Calculated properties

Crystal; Symmetry; Case; Functional; Remark; Result
B4N3As; Pmm2; Ge substituting for B (next to 4 N), 6.25% Ge; PBEsol; doubtful; DOS near E_F (about ±0.4 eV) 0.073 states/eV per atom
NbV2C3; Immm; -; PBEsol; -; "DOS near E_F (about ±0.4 eV) 0.524 states/eV per atom; orientationally averaged unscreened plasma frequency 5.916 eV; orientation-averaged ρλ product 7.236 10⁻¹⁶ Ω m²; mixing energy relative to NbC and VC in the Fm-3m structure 58.35 meV atom⁻¹"